First-principles data

compound  space group  case  theory  remark  result
diffusion of the O self-interstitial along the (110) twin boundary in monoclinic ZrO2  -  charge 0  HSE06  the same calculation in r2SCAN missed its lab check  [001] migration barrier 1.69 eV; Em in the plane, perpendicular to [001] 1.92 eV; lowest-direction migration energy relative to bulk 0.40 eV; migration barrier in the easiest direction minus the bulk's, plus the segregation energy 0.00 eV
cubic cobalt disilicide (CoSi₂)  #225  vacancy-assisted Y migration, on Co's site, paired with a vacancy of Co  r2SCAN  not checked against measurements; activation energies built on it missed their lab check  activation energy for migration in three dimensions 2.91 eV; highest saddle-point energy for solute jumps, relative to the most stable solute–vacancy pair 2.91 eV
hexagonal Ta₂AlC  #194  vacancy-assisted In migration, on Al's site, paired with a vacancy of Al  r2SCAN  not checked against measurements; activation energies built on it missed their lab check  migration barrier within the (001) plane 0.67 eV; highest saddle-point energy for solute jumps, relative to the most stable solute–vacancy pair 0.55 eV
rock-salt TaC  Fm-3m  Au migration by the vacancy mechanism, path: the lowest for long-range travel, on Ta's site, paired with a vacancy of Ta  RPBE  not checked against measurements  migration barrier Em 3.89 eV
CuAl2  I4/mcm  La migration by the vacancy mechanism, on Al's site, paired with a vacancy of Al  r2SCAN  not checked against measurements; an upper bound; activation energies built on it missed their lab check  migration barrier within the (110) plane 2.31 eV; upper limit on the migration energy for diffusion in all three dimensions 2.39 eV; highest saddle-point energy for solute jumps, relative to the most stable solute–vacancy pair 1.80 eV
trigonal tantalum heminitride (Ta₂N)  #162  vacancy-assisted Na migration, on Ta's site, paired with a vacancy of Ta  r2SCAN  not checked against measurements; activation energies built on it missed their lab check  migration barrier within the (001) plane 4.11 eV; upper limit on the migration energy for diffusion in all three dimensions 4.59 eV; highest saddle-point energy for solute jumps, relative to the most stable solute–vacancy pair 1.65 eV
cubic trinickel silicide (Ni₃Si)  #221  vacancy-assisted Co migration, on Ni's site, paired with a vacancy of Ni  RPBE on r²SCAN geometries  not checked against measurements; an upper bound; activation energies built on it missed their lab check  activation energy for migration in three dimensions 1.00 eV; highest saddle-point energy for solute jumps, relative to the most stable solute–vacancy pair 1.00 eV
hcp titanium  -  diffusion of Ti-site Ta via Ti vacancies, path: the lowest for long-range travel  PBEsol  -  migration barrier Em 0.48 eV
θ-aluminum(III) oxide  #12  diffusion of interstitial He, path: the lowest for long-range travel along one line, charge 0  r2SCAN  not checked against measurements  migration barrier Em 0.85 eV; pressure derivative of the migration barrier, dE_m/dP 2.4 Å³; biaxial strain sensitivity of the activation energy for migration, (001) plane, tension positive -67 meV/%; strain derivative of the migration barrier for uniaxial stress along [100] (tensile strain positive) -22 meV/%
RhSi  Pnma  Zn migration by the interstitial mechanism, axes b < a < c  PBEsol on r²SCAN geometries  not checked against measurements  migration barrier Em (∥ [010]) 0.31 eV; migration barrier within the (100) plane 0.68 eV; activation energy for migration in three dimensions 1.55 eV; formation energy of the highest transition state for Zn migration, referenced to bulk Zn 2.94 eV
rutile germanium(IV) oxide  #136  diffusion of interstitial Fe, path: the lowest for long-range travel along one line, charge +2  PBEsol  a change of spin could lower the barrier; not checked against measurements  migration barrier Em 1.02 eV; pressure derivative of the migration barrier, dE_m/dP 2.8 Å³
hexagonal vanadium(III) nitride (VN)  #187  vacancy-assisted Os migration, on N's site, paired with a vacancy of N  PBEsol on r²SCAN geometries  not checked against measurements; activation energies built on it missed their lab check  migration barrier within the (001) plane 3.84 eV; upper limit on the migration energy for diffusion in all three dimensions 4.02 eV; highest saddle-point energy for solute jumps, relative to the most stable solute–vacancy pair 3.84 eV
NbSi2  P6222  Ca migration by the vacancy mechanism, on Si's site, paired with a vacancy of Si  r2SCAN  not checked against measurements; activation energies built on it missed their lab check  migration barrier Em (∥ [001]) 1.88 eV; upper limit on the migration energy for diffusion in all three dimensions 2.32 eV; highest saddle-point energy for solute jumps, relative to the most stable solute–vacancy pair 1.78 eV
trigonal divanadium nitride (V₂N)  #162  diffusion of interstitial Pd  PBEsol on r²SCAN geometries  not checked against measurements  migration barrier within the (001) plane 1.76 eV; activation energy for migration in three dimensions 3.19 eV; formation energy of the highest transition state for Pd migration, referenced to bulk Pd 6.95 eV
hexagonal Ti₂AlN  #194  diffusion of interstitial Li  r2SCAN  not checked against measurements; a structure wasn't relaxed in its final electronic state  migration barrier within the (001) plane 0.53 eV; upper limit on the migration energy for diffusion in all three dimensions 3.95 eV; formation energy of the highest transition state for Li migration, referenced to bulk Li 2.48 eV
V2AlC  P63/mmc  Mn migration by the vacancy mechanism, on Al's site, paired with a vacancy of Al  r2SCAN  not checked against measurements; activation energies built on it missed their lab check  migration barrier within the (001) plane 0.97 eV; highest saddle-point energy for solute jumps, relative to the most stable solute–vacancy pair 0.97 eV